Computed values

With rev-vdW-DF2//r²SCAN+rVV10, we obtain for the etch step *TiF + *F → TiF2(g) (the Ti is an adatom, and takes F from the terrace) on Ti(0001) with 7.6 F per nm² on its terrace (1.19 nm² cell) (remark: not checked against measurements; its electronic state is in doubt; r2SCAN+rVV10's magnetism here may be an artefact; the open-shell product is less sure) a desorption energy of the gaseous product of 4.07 eV and a desorption energy of the gaseous product (from its lowest adsorbed form found) of 4.26 eV.

Calculations on the etch step *MoCl3 + *Cl → MoCl4(g) (the Mo is an adatom, and takes Cl from the terrace) on Mo(110) with a terrace Cl coverage of 0.9 nm⁻² (1.12 nm² slab cell) with r²SCAN+rVV10 (remark: not checked against measurements; the open-shell product is less sure) yield a desorption energy of the gaseous product (from its lowest adsorbed form found) of 5.91 eV.

Calculations on the etch step *Hf + *OH + HF(g) → *Hf-F + H2O(g) (HF turning OH into H2O) on hydroxylated monoclinic HfO2(001) surface bearing 7.6 bridging OH/nm² (1.06 nm² slab cell) with ωB97M-V//r²SCAN+rVV10 (remark: not checked against measurements; a better way to the gas may need less) yield a desorption energy of the gaseous product of 0.56 eV.

With ωB97M-V//r²SCAN+rVV10, we obtain for the reaction Si2H6(g) + Cl* → SiH3* + SiH3Cl(g) (exchange with a surface group; the two bonds swap partners) at a surface Ge atom next to Ge on Cl-covered Si(001)-2×1 (2.36 nm² cell) (remark: not checked against measurements; includes a rearrangement after desorption) a desorption energy of the gaseous product of 0.03 eV.

With RPBE//r²SCAN+rVV10, we obtain for the reaction Si2H6(g) + Cl* → SiH3* + SiH3Cl(g) (exchange with a surface group; the two bonds swap partners) at a surface Si atom on Cl-covered Si(001)-2×1 (2.36 nm² cell) (remark: not checked against measurements; includes a rearrangement after desorption) a desorption energy of the gaseous product of -1.18 eV.

Calculations on the etch step *GaCl + *N + HF(g) + HF(g) → *GaCl-F + *N-H + HF(g) (HF splitting its H-F bond over GaCl and N, with a second HF as the proton's relay) on GaN(0001), with three Cl for every four top Ga atoms (at a site where one N atom starts bonded to Ga at 1.93, Ga at 1.94, Ga at 1.95, Ga at 1.98 Å, 1.05 nm² cell) with rev-vdW-DF2//r²SCAN+rVV10 (remark: not checked against measurements; a better way to the gas may need less; other bonds change too; the polar slab has an unscreened field; the product isn't quite the equation's) yield a desorption energy of the gaseous product of 0.08 eV.

Calculations on the etch step (*O)3Si(OH) + H2O(g) + H2O(g) → (*O)2Si(OH)2 + *OH + H2O(g) (H2O breaking the Si-O back bond, with a second H2O as the proton's relay) on silanol-terminated alpha-cristobalite SiO2 (101) surface, 4.9 OH nm⁻², all single silanols (1.63 nm² slab cell) with r²SCAN+rVV10 (remark: not checked against measurements; a better way to the gas may need less) yield a desorption energy of the gaseous product of 0.40 eV.

Calculations on the ligand transfer F* + SiHCl(CH3)2 → Cl* + SiHF(CH3)2, which hands Cl to a top Ga atom (originally bonded to 3 F and 2 O) on fluorinated (010)-oriented beta-phase Ga2O3, fluorine areal density 11.6×10¹⁴ cm⁻² (1.37 nm² slab cell) with ωB97M-V//r²SCAN+rVV10 (remark: not checked against measurements; includes a rearrangement after desorption; the ligand ends on another atom; the surface is metastable, as it has a lower form) yield a desorption energy of the gaseous product of -0.12 eV.